* clean (110) surface of RuAl, surface Ru atom (bonded to 6 Al and 4 Ru, and to O of the adsorbate; 0.1 Å above the adsorbate-free surface's top heavy atom; one of 2 alike) beside reacted W(CO)6 (split into C4O4W (on Al and Ru) and 2 × CO (on Ru)), coverage 1.00 per nm²: r²SCAN ΔSCF on r²SCAN+rVV10 geometries (remark: its lab check passed, but had no case like this; other products may be lower) Ru 3d5/2 core-level shift with respect to the substrate line 0.01 eV, Ru 3d5/2 core-level shift excluding final-state screening, relative to the same line of the substrate 0.09 eV, final-state contribution to the Ru 3d5/2 core-level shift relative to the substrate peak -0.08 eV